Computed values

## Y2NaCsSe4 (P-6m2, #187)
r2SCAN results
harmonic average of the effective mass of holes over crystal directions: 0.657 m_e

## Cu4In3LaO8 (R-3m, #166)
PBEsol results
remark: doubtful
harmonic average of the effective mass of holes over crystal directions: 2.801 m_e